Al3Li in Pm-3m, 0.2 at.% excess Li
functional: r2SCAN + dilute-defect thermodynamics
remark: this method missed its lab check on diffusion in compounds; a lower path may exist
effective activation energy at 300 °C of diffusion by the Li vacancy, formation plus migration: 2.05 eV

the reaction Al(C2H5)3F* → Al(C2H5)2F* + C2H5* on Al-terminated RuAl(100)
functional: harmonic transition-state theory on r2SCAN+rVV10//rev-vdW-DF2
remark: the same calculation in rev-vdW-DF2 missed its lab check on barriers; no saddle, as the path falls straight to the products
log10 of the forward rate constant in s⁻¹ (200 °C): 11.3
log10 of the forward rate constant in s⁻¹ (300 °C): 11.0
log10 of the forward rate constant in s⁻¹ (400 °C): 10.8
log10 of the backward rate constant in s⁻¹ (300 °C, per site at unit coverages): 8.0